| compound | symmetry | method | volume [Å³/atom] |
|---|---|---|---|
| Na2ZnSiS4 | Pc | r2SCAN+rVV10 | 21.4 |
| LaZnIn | P63/mmc | r2SCAN | 26.1 |
| Mo5As4 | #87 | PBE | 17.1 |
| MoO2F | Cmcm | r2SCAN+rVV10 | 12.6 |
| Cd2Ni6B | #225 | PBE | 12.2 |
| Bi2FeCrO6 (bismuth iron chromium oxide) | #12 | r2SCAN+U | 13.8 |
| Be2I3Br | C2 | r2SCAN+rVV10 | 30.5 |
| Ga2BeSiP4 | #121 | r2SCAN+rVV10 | 18.3 |
| NiFeVO4 | Pnma | r2SCAN+U | 10.6 |
| NbTa2Si | #82 | PBE | 17.1 |
| TiTeI | #164 | rev-vdW-DF2 | 28.9 |
| LiScO | P4/nmm | vdW-DF3-opt2 | 12.8 |
| AuRbI2 | #140 | HSE06 | 45.4 |
| MoGaLa2O6 | #14 | r2SCAN | 12.6 |
| LuEuN2 | #129 | r2SCAN | 14.6 |
| NP-SnPdLa | - | r2SCAN | 24.6 |
| La4CaAs2Te | #140 | PBE | 29.1 |
| BiPbO2F | #11 | r2SCAN | 17.9 |
| Fe2OCl4 | #12 | r2SCAN+U+rVV10 | 27.9 |
| Sr3AsN | Pnma | HSEsol | 25.5 |
| RbCsF2 | #123 | r2SCAN+rVV10 | 21.1 |
| Mn2CuCl6 | #12 | r2SCAN+U+rVV10 | 20.7 |
| LaAcBiI5 | C2/m | r2SCAN+D4 | 40.7 |
| CsNa2H2F | Immm | HSE06 | 19.0 |
| Th2LuH6 | #139 | r2SCAN+rVV10 | 12.4 |
| Ag2ZnI4 (silver tetraiodozincate) | #82 | r2SCAN+rVV10 | 34.3 |
| Cs5GdS4 | P-421c | PBE | 50.7 |
| Cu3KSe2 | #12 | r2SCAN | 19.6 |
| Fe2CuLiTe4 | #121 | r2SCAN | 27.5 |
| Co12Fe4Y4B3C | #187 | r2SCAN | 12.5 |
| NaGe2N3 | #8 | r2SCAN | 12.2 |
| CdCs2GeCl6 | #225 | r2SCAN | 29.4 |